Simulation summary

formula; functional; energy relative to the starting structure [eV]
Si: silicon with 1 B and 1 Sb added, and 4 Si removed, structure f8bdc8; PBEsol; -1.36